Computed values

TaSi2 (P6222, #180), migration of the copper interstitial
functional: RPBE on r2SCAN geometries
remark: not checked against measurements
migration barrier E_m (∥ [100]): 1.44 eV
migration energy for three-dimensional diffusion: 1.74 eV
solution energy at the highest saddle point, relative to bulk Cu: 4.04 eV

WC (P-6m2, #187), vacancy-mediated nickel diffusion, on C's site, paired with a vacancy of C
functional: HSE06 on r2SCAN geometries
remark: not checked against measurements; a hybrid on so coarse a k-mesh is unreliable in a metal; activation energies built on it missed their lab check
activation energy for migration within the (001) plane: 3.03 eV